Computed values

Crystal; System; Theory; Remark; Result
clean (110) facet of Mo; "reaction MoO2(acac)2 → C10H13MoO6* + H* (by C-H scission; MoO2(acac)2 = bis(acetylacetonato)dioxomolybdenum) at a full inhibitor layer of butanethiol (bound by BuSH → C4H9S* + ½ H2; 5.9 per nm²), less one molecule per cell,, 1.54 nm² supercell"; r2SCAN+rVV10; "not checked against measurements; an unconfirmed saddle"; "transition-state energy (relative to the separated reactants) 0.66 eV; activation barrier (from the adsorbed state) 1.53 eV; shift of the transition-state energy by the inhibitor (inhibited less uninhibited surface, each at its best site) 7.20 eV"
clean (111) facet of Pt; "reaction [C2H4O]H* + HfCl4 → [C2H4O]HfCl3* + HCl at a full inhibitor layer of ethanol (bound by EtOH → C2H5O* + ½ H2; 4.2 per nm²), 1.67 nm² supercell"; r2SCAN+rVV10; "not checked against measurements; from a constrained structure, not a true saddle; the reference layer relaxed to a lower form"; "transition-state energy (relative to the separated reactants) -0.46 eV; activation barrier (from the adsorbed state) 1.20 eV"
hydrogenated amorphous silicon carbonitride (SiCN:H) with 21% H (modelled as Si46N32C26H28); reaction Si-N + H2O → Si-OH + H-N of one molecule with one Si-N bond, at one 1.84 Å bond picked for a low transition state, with the attacked Si bonded to 1 N and 3 C, and the leaving N to 3 Si at angles of 84° and 132° to the bond; r2SCAN+rVV10; "barely checked against measurements; the glass is a bond-switching model; this glass's gap and easiest reactions may be those of defects; probably about 0.2 eV too low, to judge by coupled cluster on molecules"; "transition-state energy (relative to the free gas and the empty glass) -0.02 eV; activation barrier (from the molecule's lowest state beside the bond) 0.45 eV"
H12Si108 model of a-Si:H with 10% H; reaction Si-Si + H2O → Si-OH + H-Si of one molecule with one Si-Si bond, at one 2.45 Å bond picked for a low transition state, with the attacked Si bonded to 1 H and 3 Si, and the leaving Si to 4 Si at angles of 109°, 119° and 122° to the bond; r2SCAN on r2SCAN+rVV10 geometries; "barely checked against measurements; a learned potential made the glass; some cells of the glass have a lower form; probably about 0.2 eV too low, to judge by coupled cluster on molecules"; transition-state energy (relative to the free gas and the empty glass) 0.79 eV
amorphous Si3N4 with 4.3 NH2 and 4.3 NH per nm²; "reaction [C4H7O2]* + Hf(NMe2)4 → NMe2* + [C4H7O2]Hf(NMe2)3 (Hf(NMe2)4 = tetrakis(dimethylamido)hafnium) at a full inhibitor layer of butanoic acid (bound by nPrCOOH + NH2* → C4H7O2* + NH3; 4.3 per nm²), 1.16 nm² cell"; ωB97M-V//r2SCAN+rVV10; "not checked against measurements; from a constrained structure, not a true saddle; its edge-sharing tetrahedra may be unusually reactive; one patch of a glass that a learned potential made; the slab has a lower form"; "transition-state energy (relative to the separated reactants) 3.76 eV; activation barrier (from the adsorbed state) 4.57 eV"
clean (0001) facet of Ru; "reaction Ru(EtCp)2 → C14H17Ru* + H* (by C-H scission; Ru(EtCp)2 = bis(ethylcyclopentadienyl)ruthenium) at a full inhibitor layer of acetic acid (bound by AcOH → C2H3O2* + ½ H2; 7.6 per nm²), 1.57 nm² supercell"; r2SCAN+rVV10; "not checked against measurements; from a constrained structure, not a true saddle; the inhibitors move aside, over an unknown barrier"; "transition-state energy (relative to the separated reactants) 3.10 eV; activation barrier (from the adsorbed state) 3.63 eV; shift of the transition-state energy by the inhibitor (inhibited less uninhibited surface, each at its best site) 5.40 eV"
clean (110) facet of W; "reaction [C5H14NSi]* + HfCl4 → Cl* + [C5H14NSi]HfCl3* at a full inhibitor layer of (dimethylamino)trimethylsilane (bound by SiMe3(NMe2) → SiC5H14N* + ½ H2; 2.0 per nm²), 1.48 nm² supercell"; r2SCAN+rVV10; "not checked against measurements; the top may be a constrained point on the way into the layer"; transition-state energy (relative to the separated reactants) 0.10 eV
a-SiO2 with an OH site density of 4.1 sites/nm²; "reaction [C11H19O2]* + Hf(NMe2)4 → NMe2* + [C11H19O2]Hf(NMe2)3 (Hf(NMe2)4 = tetrakis(dimethylamido)hafnium) at a full inhibitor layer of 2,2,6,6-tetramethyl-3,5-heptanedione (enol) (bound by Hthd + OH* → C11H19O2* + H2O; 1.4 per nm²), 1.45 nm² supercell"; optB88-vdW//r2SCAN+rVV10; "not checked against measurements; a higher saddle may lie on the way; one patch of a glass that a learned potential made; the reference layer relaxed to a lower form; the slab has a lower form"; "transition-state energy (relative to the separated reactants) 2.07 eV; activation barrier (from the adsorbed state) 3.23 eV"
a-Al2O3 with an OH site density of 7.2 sites/nm²; "reaction [C2H3O2]* + MoF6 → F* + [C2H3O2]MoF5* at a full inhibitor layer of acetic acid (bound by AcOH + OH* → C2H3O2* + H2O; 5.4 per nm²), less one molecule per cell,, 1.11 nm² supercell"; r2SCAN+rVV10; "not checked against measurements; from a constrained structure, not a true saddle; one patch of a glass that a learned potential made; the reference layer relaxed to a lower form; the slab has a lower form"; "transition-state energy (relative to the separated reactants) 0.25 eV; activation barrier (from the adsorbed state) 0.82 eV"
amorphous HfO2 with 6.7 OH per nm²; "reaction Hf(NEtMe)4 → HfC12H32N4(H)* (in which the surface's O-H bond parts, with what it took from the surface in brackets; Hf(NEtMe)4 = tetrakis(ethylmethylamido)hafnium) at a full inhibitor layer of aniline (bound by aniline + OH* → C6H6N* + H2O; 4.2 per nm²), 1.19 nm² cell"; HSE06-D3(BJ)//r2SCAN+rVV10; "not checked against measurements; a surface atom is drawn up, over an unknown barrier; an unconfirmed saddle; one patch of a glass that a learned potential made"; "transition-state energy (relative to the separated reactants) 1.33 eV; shift of the transition-state energy by the inhibitor (inhibited less uninhibited surface, each at its best site) 3.08 eV"
clean (111) facet of Cu; "reaction HfCl4 → HfCl3* + Cl* at a full inhibitor layer of pyridine (bound by pyridine → C5H4N* + ½ H2; 4.7 per nm²), less one molecule per cell,, 1.48 nm² supercell"; optB88-vdW//r2SCAN+rVV10; "not checked against measurements; the inhibitors move aside, over an unknown barrier; the top may be a constrained point on the way into the layer"; "transition-state energy (relative to the separated reactants) -0.69 eV; shift of the transition-state energy by the inhibitor (inhibited less uninhibited surface, each at its best site) 0.01 eV"
a-TiO2 with an OH site density of 4.1 sites/nm²; "reaction O-H* + Hf(NMe2)4 → O-Hf(NMe2)3* + HNMe2 (Hf(NMe2)4 = tetrakis(dimethylamido)hafnium) at a full inhibitor layer of butylphosphonic acid (bound by BuPO3H2 + OH* → PC4H10O3* + H2O; 3.4 per nm²), 1.46 nm² supercell"; HSE06-D3(BJ)//r2SCAN+rVV10; "not checked against measurements; from a constrained structure, not a true saddle; one patch of a glass that a learned potential made"; "transition-state energy (relative to the separated reactants) 5.46 eV; activation barrier (from the adsorbed state) 6.52 eV; shift of the transition-state energy by the inhibitor (inhibited less uninhibited surface, each at its best site) 7.79 eV"